DFT results

crystal	functional	MLIP-predicted c-axis CTE at 300 K [ppm/°C]
CrB-type YSi	a learned potential, quasi-harmonic to first order, on a structure that the potential relaxed and DFT didn't	10.9